Simulation summary

Formula, Space group, Functional, Remark, Highest zone-center phonon [cm⁻¹]
Ge4S2Se5Te, P3m1, rVV10, without LO-TO splitting, 322
chalcopyrite-type zinc tin antimonide, -, GAM, without LO-TO splitting, 167